Computed values

Q: What does HSE06 give for Cu on the Mn site (CuMn) in Ca2MnSe3 (space group Cmcm, No. 63) (substitution level 1/6)?
A: The theoretical widest gap in the density of states around EF is 2.007 eV, the total magnetization of the cell is 24 Bohr magnetons and the highest spin magnetic moment among all atomic sites is 4.377 Bohr magnetons.

Q: What does PBEsol give for alpha-gallium oxide(0001) surface (space group R-3c, No. 167) (9.0 Å slab)?
A: The ionisation energy is 6.94 eV.

Task: estimate the DD-RSH-CAM result for Ge on the P site (GeP) (6-fold site) in Ca3Al2P4 (space group C2/c, No. 15) (substitution level 1/16).
Answer: theoretical widest gap in the density of states around EF 0.875 eV, theoretical HOMO-LUMO energy gap ΔEHL 0.754 eV, total magnetization of the cell 1 Bohr magnetons and highest spin magnetic moment among all atomic sites 0.253 Bohr magnetons

Q: What does r2SCAN+SOC give for a neutral vacant Bi site (VBi) in Sc4GaC2Bi (space group P-6m2, No. 187) (32 atoms per supercell)?
A: The average DOS within approximately ±0.4 eV of the Fermi level is 0.375 states/eV per atom.

Q: What does PBEsol give for MgHg2Zn2Te5 (space group I-4m2, No. 119)?
A: The Debye temperature ΘD from the average sound velocity is 170.6 K.

Task: estimate the HSE06 result for the (100) surface of Ag2S3 (space group Fdd2) (12.0 Å film).
Answer: theoretical VBM–CBM gap 1.95 eV

Q: What does r2SCAN give for a neutral Sb-on-P antisite (SbP) in In3PSb2 (space group P-3m1, No. 164) (supercell size: 24 atoms, reference: pure elements)?
A: The defect formation enthalpy ΔHf is 0.30 eV.

Q: What does r2SCAN+SOC give for a neutral Si vacancy in Y6Si2PTe3 (space group C2/m) (36-atom cell)?
A: The average DOS within approximately ±0.4 eV of the Fermi level is 0.310 states/eV per atom.